surface reaction cyclo[CH2CH2CH2CHCH](ads) → cyclo[CH2CH2CHCHCH](ads) + H(ads) on Ru(0001) by rev-vdW-DF2 => C–H distance in the transition state, breaking bond 1.49 Å, magnitude of the imaginary vibrational wavenumber at the saddle point, slab kept rigid 835 1/cm, net Bader charge of the adsorbate at the transition state -0.29 e, E_ZPE(TS) − E_ZPE(IS) -0.15 eV